With MACE-MPA-0 (machine-learned potential), we obtain for Ta3W2Mo2 [P-1, no. 2] a formation energy per atom of -0.09 eV per atom.